{"compound": "germanium phosphide (GeP)", "system": "freestanding sheet", "method": "r²SCAN", "hole mass (harmonic mean over directions) [m_e]": 2.042}
{"compound": "Ga4AsP3", "space_group": "P-43m, cubic", "system": "-2.4% [110] uniaxial strain", "method": "GGA-PBE", "hole mass (harmonic mean over directions) [m_e]": 0.170, "energy relative to the unstrained cell [meV/atom]": 5.212, "uniaxial stress, positive in tension [GPa]": -3.159}
{"compound": "GeBi2Te4", "system": "freestanding sheet", "method": "GGA-PBE", "hole mass (harmonic mean over directions) [m_e]": 0.580}
{"compound": "Cd4SSe2Te", "space_group": "Pmm2", "method": "PW91", "hole mass (harmonic mean over directions) [m_e]": 0.160}
{"compound": "GaAl3N4", "space_group": "Pm", "method": "GGA-PBE", "hole mass (harmonic mean over directions) [m_e]": 0.660}
{"compound": "AlCsSiO4", "space_group": "Pnc2, orthorhombic", "method": "RPBE", "hole mass (harmonic mean over directions) [m_e]": 4.913}
{"compound": "ZrLaNO2", "space_group": "Pmma, orthorhombic", "method": "GGA-PBEsol", "remark": "doubtful", "hole mass (harmonic mean over directions) [m_e]": 0.609}
{"compound": "GeSi11", "space_group": "P3m1", "method": "r2SCAN+SOC", "hole mass (harmonic mean over directions) [m_e]": 0.225}